Simulation summary

| compound | symmetry | case | theory | result |
|---|---|---|---|---|
| 15R-ZnS | R3m | (11-20) surface, 7.7 Å film | DFT-PBE | surface formation energy 0.39 J m-2 |
| Al1 O3 Sc1(11-20) slab | R3c | 5.1 Å thin film | MACE-MPA-0 (machine-learned potential) | surface formation energy 1.33 J m-2 |
| cuprostibite (Cu2Sb) | - | Ni_{Cu} defect (9-fold site), 1/16 substitution | RPBE | near-Fermi-level density of states (DOS, window half-width ≈ 0.4 eV) 0.314 states/eV per atom |
| Ge2 Pd1 Ru1(100) slab | P21 | 9.7 Å thin film | DFT-PBEsol | surface formation energy 1.11 J m-2 |